## δ-caesium lead triiodide
r2SCAN+rVV10 results
Pb-s weight at the VB edge: 12 %